Calculated properties

PET-MAD-S 1.6 (machine-learned potential) predicts that Ta2Nb3C5 (space group P-6m2) has a lowest q = 0 optical phonon frequency ν_opt (minus sign if imaginary) of 32.31 cm^-1. PET-OMAD-S+D3(BJ) (machine-learned potential) predicts that cubic Al2CaS4 (space group Fd-3m, No. 227) has a lowest q = 0 optical phonon frequency ν_opt (minus sign if imaginary) of 119.5 cm^-1. SevenNet-0 (machine-learned potential) predicts that cubic Ti2MnOs (space group Fm-3m, No. 225) (at 3 GPa) has a lowest q = 0 optical phonon frequency ν_opt (minus sign if imaginary) of 111.6 cm^-1. PET-OMat-S (machine-learned potential) gives tetragonal MgZr11Si8 (space group P4/m, No. 83) a lowest q = 0 optical phonon frequency ν_opt (minus sign if imaginary) of 107.6 cm^-1.